Calculated properties

| formula | symmetry | case | method | remark | result | experiment |
|---|---|---|---|---|---|---|
| Cr on W's site beside O on Se's site in free-standing monolayer 2H-WSe2 | - | - | dielectric-dependent range-separated hybrid r2SCAN | a charge is only barely stable; such values missed their lab check | charge-state transition level (0/+) referenced to the VBM 0.06 eV; charge-state transition level (0/+) under the CBM 2.52 eV; vacuum-referenced (+1/0) charge transition level -5.71 eV | - |
| hydroxylated ZnO (wurtzite) (0001), 5.6 bridging OH/nm^2 | - | reaction O-GaCl2* + H2O → O-GaCl(OH)* + HCl (co-reactant's ligand exchange; following O-H* + GaCl3 → O-GaCl2* + HCl; the grafted Ga is bonded to one O and one OH of the surface), 1.08 nm² cell | HSE06-D3(BJ)//r2SCAN+rVV10 | r2SCAN+rVV10 missed its lab check on barriers; the barrier may be largely the molecule's release from another site; the polar slab has an unscreened field; the products lie above the transition state; the reference surface relaxed to a lower form; the saddle covers only part of the step | activation energy from the adsorbed state 1.49 eV; transition-state energy relative to the separated reactants 0.32 eV | - |
| interstitial O in amorphous Ga-Zn oxide (Ga:Zn = 1:2) | - | at a site where it rests at charge 0 as a peroxide ion, with O bonded to Zn at 1.97 Å, Ga at 2.21 Å, Zn at 2.24 Å, and O bonded to Zn at 1.93 Å, Zn at 2.00 Å | DD-PBE0 | a learned potential made the glass; not checked against measurements, and a related check on crystals missed; one site in one model; includes a lasting rearrangement of the glass | charge-state transition level (2-/0) under the CBM 2.02 eV; charge-state transition level (2-/0) referenced to the VBM 1.95 eV | - |
| isolated Co adatom on Pt(111) under 3% biaxial compressive strain | - | - | r2SCAN+rVV10 | this method missed its lab check on metal adatoms; the program warned about an electronic state | E_ads (vs. isolated atom, negative = bound) -4.065 eV | - |
| zircon-type hafnium orthosilicate | - | Mn incorporated on the Hf sublattice (Mn_{Hf}), net spin 5 μB at charge +2 and 4 μB at charge +1 | HISS | the spin is unsure; from an extrapolated curve; such values missed their lab check | Franck–Condon shift dFC in charge state +2, from the geometry of charge state +1 1.64 eV | - |
| gas-phase reaction Ti(vinyl)(OMe)3 → Ti(OMe)3 + vinyl | - | - | ωB97M-V//PBE0-D3(BJ) | not checked against measurements | reaction Gibbs energy, ΔrG, at T = 700 K and p = 1 bar 131 kJ/mol | - |
| [Hf(C6H4O2)(H2O)6]²⁺ = [Hf(C6H4O2)(OH)(H2O)4]⁺ + H2O + H⁺ (aqueous) | - | ligand, in any protonation state: catecholate | ωB97M-V/C-PCM//B3LYP-D4 with no outer waters and a literature proton hydration energy | the same calculation in ωB97M-V/SMD missed its lab check | dissociation constant (pKa, 25 °C) -8.5 | - |
| amorphous ZrF4 | - | reaction ZrI3* + F* + SiI4(g) → ZrI4* + SiFI3(g) at a top Zr atom (originally bonded to 6 F), 1.39 nm² cell | ωB97M-V//r2SCAN+rVV10 | not checked against measurements; one site of one small amorphous model | ligand-uptake reaction energy 0.45 eV | - |
| amorphous SiO2 of ordinary density, built by bond switching | - | reaction Si-O + H2 → Si-H + H-O of one molecule with one Si-O bond, at one 1.64 Å bond picked for a low product, with the attacked Si bonded to 4 O, and the leaving O to 2 Si at an angle of 143° to the bond | rev-vdW-DF2 on r2SCAN+rVV10 geometries | not checked against measurements; the glass is a bond-switching model | energy of the molecular precursor state relative to the gas-phase molecule plus the empty glass -0.13 eV | - |
| ordered Hf0.5Zr0.5O2 | Pc | Sr–C defect pair (Sr_{Hf}–C_{O}), polar orthorhombic phase, Hf and Zr in alternate (001) planes, charge 0, on the O site with 2 Zr at 2.04 to 2.16 Å and 1 Hf at 2.13 Å, atom: C with 2 O at 1.50 to 1.51 Å and 2 Zr at 2.12 to 2.25 Å, part of the defect | DFT-r2SCAN | - | QTAIM atomic charge of C in the ground state -0.03 e | - |
| amorphous In-Ga-Zn oxide (In:Ga:Zn = 1:4:1) | - | O atom (bonded to 1 In, 1 Ga and 1 Zn; 3.01 Å from the defect) at interstitial H (charge -1; as H on metal; nearest metals Zn at 1.7 Å, In at 1.8 Å, Ga at 2.8 Å, Ga at 2.9 Å and Ga at 3.4 Å) | HSE06 on r2SCAN geometries | such values missed their lab check; a learned potential made the glass; usually not the lowest form at this charge | ¹⁷O quadrupole coupling constant (C_Q) 4.96 MHz | - |
| SiO2 on a 4H-SiC(11-20) substrate | - | Si atom (bonded to 3 C at 1.80 to 1.81 Å; 1.9 Å from the defect's centre; 1.0 Å into the 4H-SiC from the interface) at an O vacancy (charge +2; 0.6 Å into the amorphous SiO2 from the interface) in a stack | DFT-HSE06 | one small model of the interface | ground-state IAO charge of Si 1.17 e | - |
| O2(a) → 2 O(a) step on a NiAl(100) slab with Al termination | - | - | harmonic transition-state theory on rev-vdW-DF2 | this method missed its lab check on barriers; the path may rise further; it probably has a faster way to split; only an estimate, as no saddle converged | base-10 logarithm of the forward reaction rate constant in s⁻¹ at 200 °C 12.3; base-10 logarithm of the forward reaction rate constant in s⁻¹ at 300 °C 12.3; base-10 logarithm of the forward reaction rate constant in s⁻¹ at 400 °C 12.3; log₁₀(k_−1/s⁻¹), reverse step, per site with θ = 1 for each reacting adsorbate, T = 300 °C -27.0; log10 of the reactive sticking coefficient at 300 °C 0.0 | - |
| reaction Cu(C2H5)* → Cu* + C2H5* on Al/Cu-terminated θ-CuAl2(101) | - | - | RPBE//rev-vdW-DF2 | the top lies below the separated reactants or products | energy barrier for the surface reaction from the adsorbed initial state -0.03 eV | - |
| Mo3Al | Pm-3n | freestanding nanowire (growth direction [110], diameter 0.44 nm), 7 atoms per repeat, as Al2Mo5 | RPBE on rescaled r2SCAN geometries | functionals differ widely on its moments | calculated band gap energy Eg 0.09 eV | undoped Mo3Al (A15, Pm-3n): band gap 0 eV (a metal, no gap) |
| protonolysis reaction IrClF5(g) + HCl(g) → IrCl2F4(g) + HF(g) | - | - | ωB97M-V on a saddle from the learned potential OrbMol-v2 | not checked against measurements; DFT didn't confirm this saddle; strong spin-orbit coupling is left out | transition-state electronic energy relative to the separated reactants (quartet path, step 1 of 2) 6.1 kJ/mol | - |
| Rh | Fm-3m | P on Rh's site at the 1/2⟨110⟩ edge dislocation, Burgers vector 1/2⟨110⟩, line along ⟨112⟩, glide plane (111), one defect per 9.3 Å of line | DFT-PBEsol | - | distance between P and its closest neighboring atom in the bulk 2.64 Å; Löwdin charge of P in the bulk -0.13 e | - |
| HBr/hydroxylated MgO(111) with 13.1 bridging OH nm⁻² | - | coverage 1.09 per nm², intact | r2SCAN+rVV10 | at best metastable, as a reacted form is lower in r2SCAN+rVV10 | shortest H-bond distance r(H···Br), surface O-H donor 2.71 Å; largest Br-H bond length change upon adsorption 0.005 Å | - |
| amorphous indium gallium zinc oxide with an atomic ratio of In:Ga:Zn = 1:3:6 | - | metal atom (of those within 4 Å) whose 1s level changes most at an O vacancy (charge +2) | DFT-r2SCAN | such values missed their lab check; a learned potential made the glass; most sites include a lasting rearrangement of the glass | gallium-71 quadrupolar coupling magnitude C_Q averaged across 7 sites where the atom is gallium 29.8 MHz; lowest gallium-71 quadrupolar coupling magnitude C_Q across 7 sites where the atom is gallium 15.9 MHz; ⁷¹Ga nuclear quadrupole coupling constant C_Q (largest absolute value, 7 sites with Ga in that position) 66.4 MHz; site-to-site variation (1σ) in the magnitude of the ⁷¹Ga nuclear quadrupole coupling constant C_Q among 7 gallium sites 17.1 MHz | - |
| amorphous oxide of In and Zn in the atomic ratio 1:2 | - | O atom (bonded to 1 In and 2 Zn at 1.90 to 2.07 Å), defect-free, quenched sample 6 | HSE06 on r2SCAN geometries | such values missed their lab check; a learned potential made the glass | ¹⁷O quadrupole coupling constant (C_Q) 5.58 MHz | - |
| amorphous indium gallium zinc oxide with an atomic ratio of In:Ga:Zn = 3:2:1 | - | Ga atom (with a share of the trapped electrons; neighbours O at 1.85, 1.89 and 2.02 Å; nearest metal In at 2.63 Å; 1.53 Å from the defect) at an O vacancy (charge 0; the missing O was bonded to 1 In and 2 Ga; nearest metals Ga at 1.5 Å, In at 1.9 Å, Ga at 2.2 Å, Ga at 3.4 Å and Ga at 3.5 Å) | r2SCAN ΔSCF | not checked against measurements; a learned potential made the glass | Ga 2p core-level binding energy shift relative to the Ga average in the defect-free film -0.59 eV | - |
| amorphous In-Ga-Zn oxide (In:Ga:Zn = 2:1:3) | - | O atom (bonded to 1 In and 2 Zn; 3.70 Å from the defect) at an O vacancy (charge +2; the missing O was bonded to 1 In and 3 Zn; nearest metals Zn at 1.9 Å, Zn at 2.1 Å, In at 2.5 Å, Zn at 2.6 Å and Zn at 3.1 Å) | DFT-r2SCAN | such values missed their lab check; a learned potential made the glass | ¹⁷O quadrupole coupling constant (C_Q) -3.16 MHz; electric field gradient asymmetry parameter 0.51 | - |
| rutile SnO2 | P42/mnm | Ca on Sn's site, in its lowest form at each charge | DFT-HSE06 | the supercell may bias an open shell's anisotropy; not checked against measurements | lowest eigenvalue of the elastic dipole tensor in charge state 0 (positive for lattice expansion) 11.0 eV; intermediate eigenvalue of the elastic dipole tensor in charge state 0 (positive for lattice expansion) 17.8 eV; maximum eigenvalue of the elastic dipole tensor Pij for q = 0 (positive = expansive) 21.6 eV | - |
| 2H-aluminium nitride | - | Zn–Ca defect pair (Zn_{Al}–Ca_{Al}), charge 0, spin 1, about C1 symmetry, nucleus: Al with 4 N at 1.86 to 1.90 Å, 1.9 Å from the atom with the most spin, the lower in isotropic coupling's size of 2 such | DFT-HSE06 | the isotropic part lacks core polarization | ²⁷Al isotropic hyperfine coupling constant -13.4 MHz; ²⁷Al anisotropic hyperfine constant b (A∥ = a + 2b) 0.48 MHz | - |